| formula | space group | method | result |
|---|---|---|---|
| SnZn2AuCa | I4mm, no. 107 | r²SCAN | Ca 3d partial density of states at the Fermi level per eV per Ca atom 0.39; Au 5d partial density of states at the Fermi level per eV per Au atom 0.072; Zn 3d partial density of states at the Fermi level per eV per Zn atom 0.011; Sn 5s partial density of states at the Fermi level per eV per Sn atom 0.026; Sn 5p partial density of states at the Fermi level per eV per Sn atom 0.67 |
| RuV2B2 | P4/mbm, no. 127 | r²SCAN | V 3d partial density of states at the Fermi level per eV per V atom 1.25; Ru 4d partial density of states at the Fermi level per eV per Ru atom 0.75; B 2p partial density of states at the Fermi level per eV per B atom 0.075 |
| Zn2Pt | Immm, no. 71 | r²SCAN | Pt 5d partial density of states at the Fermi level per eV per Pt atom 0.15; Zn 3d partial density of states at the Fermi level per eV per Zn atom 0.007 |
| Tl7Sb2 | Im-3m, no. 229 | r²SCAN+rVV10 | Tl 6s partial density of states at the Fermi level per eV per Tl atom 0.082; Tl 6p partial density of states at the Fermi level per eV per Tl atom 0.25; Sb 5s partial density of states at the Fermi level per eV per Sb atom 0.066; Sb 5p partial density of states at the Fermi level per eV per Sb atom 0.46 |
| Mn2AgSe4 | Fd-3m, no. 227 | r²SCAN | Ag 4d partial density of states at the Fermi level per eV per Ag atom 0.11; Mn 3d partial density of states at the Fermi level per eV per Mn atom 0.31; Se 4p partial density of states at the Fermi level per eV per Se atom 0.45 |
| Ir2NbTiCa | I-4m2, no. 119 | r²SCAN | Ca 3d partial density of states at the Fermi level per eV per Ca atom 0.29; Ti 3d partial density of states at the Fermi level per eV per Ti atom 0.78; Nb 4d partial density of states at the Fermi level per eV per Nb atom 0.86; Ir 5d partial density of states at the Fermi level per eV per Ir atom 0.21 |
| Ti3Te2Se2 | C2/m, no. 12 | r²SCAN | Ti 3d partial density of states at the Fermi level per eV per Ti atom 0.90; Te 5s partial density of states at the Fermi level per eV per Te atom 0.004; Te 5p partial density of states at the Fermi level per eV per Te atom 0.099; Se 4p partial density of states at the Fermi level per eV per Se atom 0.051 |
| Ta14TiHf | Cmmm, no. 65 | r²SCAN | Hf 5d partial density of states at the Fermi level per eV per Hf atom 1.15; Ti 3d partial density of states at the Fermi level per eV per Ti atom 1.61; Ta 5d partial density of states at the Fermi level per eV per Ta atom 1.11 |